Computed values

formula, symmetry, case, measured, functional, onset of strong absorption (10 per μm) [eV], reflectance at 589 nm [%], refractive index at 589 nm, extinction coefficient at 589 nm, refractive index at 193 nm, extinction coefficient at 193 nm
B4BiAsSb2, Amm2, "+1.6% biaxial strain in the (001) plane, other dimensions held", -, HLE17, 2.340, 36.83, 4.074, 0.227, 1.623, 3.077
Mg2AsN3, Cmc21, +3.38% shear strain between [100] and [001], -, DD-r²SCANH, 5.995, 11.36, 2.017, 0.000, 2.707, 0.309
Cu₂CoI₄, "Fmm2, no. 42", "(001) biaxial strain, ε = +0.75%", -, PBEsol, 0.802, 13.74, 1.988, 0.538, 2.481, 1.389
H₆VO₃F₃, "R3m, no. 160", -, -, HSE06, 7.307, 3.555, 1.465, 0.000, 1.521, 0.036
K₂SnCl₄I₂, "I4/mmm, no. 139", in the Rb₂SnCl₄I₂ lattice, -, GW (G0W0 from r²SCAN), 4.861, 7.337, 1.743, 0.000, 1.899, 0.058
ZrPtS3Se, Pm, -, -, r²SCAN+rVV10, 1.598, 40.60, 4.013, 1.376, 1.569, 1.749
LiBa₄Bi₃O₁₂, "Im3̄m, no. 229", in the LiBa₄Ta₃O₁₂ lattice, -, PBEsol, 2.780, 18.27, 2.464, 0.244, 2.546, 0.863
Mg₂BiSbO₆, "R3̄, no. 148", -, -, MS2, 3.357, 15.15, 2.275, 0.000, 1.781, 1.232
PbTiAs₂O₈, "P3̄, no. 147", -, -, PBEsol, 3.072, 17.25, 2.421, 0.000, 1.829, 1.577
Pb₂BiNbO₆, "C2/m, no. 12", -, -, PBEsol, 2.656, 28.59, 3.297, 0.043, 2.040, 1.921
AuRhO₂, "R3̄m, no. 166", +1.8% [11̄00]/[0001] shear strain, -, mBJ, 1.915, 36.66, 3.791, 0.993, 1.809, 1.039
MoO₃, "Cc, no. 9", -, MoO3 (Pnma): refractive index 2.3, TASK, 3.796, 18.57, 2.515, 0.000, 1.072, 1.436